First-principles data

HfSn4SSe9, nanosheet
functional: GGA-PBEsol
remark: doubtful
CBM depth below vacuum: 5.56 eV

InGa3P3As (space group R3m), (11-20) facet, thickness t = 9.9 Å
functional: HISS
CBM depth below vacuum: 4.05 eV

CdZn2S3 (space group Imm2), (100) facet, thickness t = 3.9 Å
functional: rev-vdW-DF2
CBM depth below vacuum: 3.72 eV

Ga5P2As2Sb (space group C2), (100) facet, thickness t = 17.9 Å
functional: LDA
CBM depth below vacuum: 4.00 eV

Ge2O3, sheet
functional: r²SCAN
CBM depth below vacuum: 1.93 eV

Cu2MoSe4, W substituting for Mo in a sheet, 1 in 4
functional: LDA
CBM depth below vacuum: 4.49 eV

LiAuH2 (space group R-3m), (11-20) surface, 11.0 Å film
functional: mTASK
CBM depth below vacuum: 2.62 eV

Ag2SeO4 (space group Fddd), (001) facet, thickness t = 15.7 Å
functional: rMS-RPBEl
CBM depth below vacuum: 5.02 eV

Ba4SnF10 (space group I4/m), (100) surface, 9.6 Å film
functional: HSE
CBM depth below vacuum: 1.00 eV

Rb2VF2Br4 (space group I4/mmm), (101) facet, thickness t = 11.6 Å
functional: LDA+U
CBM depth below vacuum: 4.92 eV

Ag2SnS2Se (space group Cmc21), (100) facet, thickness t = 6.1 Å
functional: LDA
CBM depth below vacuum: 4.37 eV

SnSi8C (space group R3m), (11-20) facet, thickness t = 3.8 Å
functional: HSE
CBM depth below vacuum: 4.27 eV

SiBiTe3 (space group R-3), sheet, 1 layer
functional: sX-LDA
CBM depth below vacuum: 4.11 eV

TiSnS3Se (space group Pm), nanosheet, 2-layer
functional: HSE06+D3
remark: doubtful
CBM depth below vacuum: 5.39 eV

PbZrF6 (space group Cmme), (110) facet, thickness t = 12.5 Å
functional: r2SCAN+rVV10
CBM depth below vacuum: 2.97 eV

InGa2As2Sb (space group Imm2), (100) facet, thickness t = 8.4 Å
functional: HSE
CBM depth below vacuum: 3.63 eV

BaPdO3 (space group C2/m), (010) facet, thickness t = 5.6 Å
functional: HISS
CBM depth below vacuum: 2.46 eV

K2MnH6 (space group Fm-3m), (110) facet, thickness t = 8.6 Å
functional: MS0
CBM depth below vacuum: 2.80 eV

Na3LiWO5 (space group P-1), (001) facet, thickness t = 14.1 Å
functional: GAM
CBM depth below vacuum: 1.13 eV

SbSeCl (space group R-3m), sheet, 2 layers
functional: r2SCAN+D3(BJ)
CBM depth below vacuum: 4.47 eV

Cd3O2Cl2 (space group P21/c), (001) surface, 8.9 Å film
functional: GGA-PBEsol
CBM depth below vacuum: 4.77 eV

RbNaPb2As2 (space group P3m1), (11-20) facet, thickness t = 4.3 Å
functional: AM05
CBM depth below vacuum: 1.55 eV

PH4Br (space group P4/nmm), nanosheet, 1L
functional: HISS
CBM depth below vacuum: 1.62 eV

TlCO2H (space group Pnna), (001) surface, 5.8 Å film
functional: GGA-PBEsol
CBM depth below vacuum: 3.66 eV